Calculated properties

optB86b-vdW on r2SCAN geometries gives Au migration by the vacancy mechanism in Au (Fm-3m) (self-diffusion) a diffusion activation energy at the equilibrium vacancy concentration of 1.19 eV.